scandium fluoride in Fm-3m by GW (G0W0 from PBE) => calculated min. direct gap 6.588 eV